Simulation summary

r2SCAN+rVV10 gives C5FeO5 (space group No. 15) (under biaxial strain of -2.4% in the (100) plane) a m_e* of 3.53 mₑ.

PBEsol predicts that TlVF6 (space group R-3) (remark: without LO-TO splitting) has a highest Γ-point phonon frequency of 642 1/cm.

rVV10 predicts that NbCo2 (space group P63/mmc) (+1.6% biaxial strain in the (0001) plane, other dimensions held) has a DOS near E_F (about ±0.4 eV) of 1.513 states/eV per atom, a spin polarisation of the electronic states near the Fermi level of -6.82 % and a maximum spin magnetic moment on a single atom of 0.717 μB.

HSE06 predicts that Ti2Si2O7 (space group No. 12) (with the lattice vectors of Sc2Si2O7) has a magnetization M of 0.18 Bohr magnetons per atom.

PBEsol gives PdGa2Br4Cl2 (space group No. 139) a formation energy of -0.52 eV/atom.

r2SCAN gives Hf6HgBi2 (space group No. 189) (with the lattice vectors of Hf6ZnBi2) a mean nearest-neighbor separation of 2.873 Å and a mean distance d_avg of the 6 nearest atoms from the Hg site of 2.730 Å.

TASK predicts that Pd3Au3In2 (space group No. 47) (uniaxial [001] strain of -1%) has a calculated E_gap of 0.00 eV.

rVV10 gives C6Cl2N4S2 (space group P21/c) (at 4 GPa) a harmonic average of the effective mass of holes over crystal directions of 2.586 mₑ.

SevenNet-l3i5 (machine-learned potential) gives Fe3Pt2Co5 (space group No. 123) a lowest ω_opt(Γ) (< 0 if imaginary) of 63.11 1/cm.

PET-OMat-S (machine-learned potential) gives Ti4Al2Sn5Ge (space group Cm) a B_0 of 87 GPa.

HSE06+D3 predicts that C4H12I4N2 (space group No. 2) (at a pressure of 3 GPa) has a calculated E_g (direct) of 2.703 eV and a harmonic average of the effective mass of holes over crystal directions of 1.142 mₑ.

r2SCAN gives alpha-B2O3 (space group No. 152) (+3% uniaxial deformation along [0001], cell otherwise fixed) a m_e* of 1.56 mₑ.

r2SCAN predicts that Ti3Au5 (space group P4/mmm) (+1.5% shear strain between [001] and [100]) has a DOS near E_F (about ±0.2 eV) of 0.595 states/eV per atom, a spin polarisation of the electronic states near the Fermi level of 24.29 %, a maximum spin magnetic moment on a single atom of 0.727 μB, an E(ε) − E(0) of 0.829 meV per atom and a shear stress σ_s of 1.048 GPa.

SevenNet-l3i5 (machine-learned potential) predicts that VNi7 (space group No. 187) has a formation energy of -0.15 eV/atom.

LDA predicts that CaZnSSe (space group R3m) has a harmonic average of the effective mass of holes over crystal directions of 0.490 mₑ.

r2SCAN gives CoNiGeSi3 (space group No. 160) a B_0 of 161 GPa.